DFT results

| compound | symmetry | system | functional | remark | result |
|---|---|---|---|---|---|
| RuRhNi2Cu8 | I4/mmm | - | mBEEF | doubtful: it includes the strain energy of another functional's geometry | energy of mixing from RhNiCu4 and RuNiCu4 in the P4/mmm structure 5.418 meV/atom |
| tetragonal CaLa2Zn | P4mm | neutral antisite lanthanum on the calcium sublattice (La_Ca), pure-element reservoirs, 32-atom supercell | r2SCAN | - | formation energy -0.24 eV |
| BaNi2As2O8 | R-3 | P substituting for As, 1 in 8 | GW (G0W0 from r2SCAN) | - | theoretical widest gap near the Fermi level 4.651 eV; theoretical gap between filled and empty levels 4.651 eV |
| CaNbB4 | - | (11-20)-cut slab, t ≈ 8 Å, outermost Ca atoms replaced with Sr | r2SCAN | - | theoretical band gap 0.00 eV |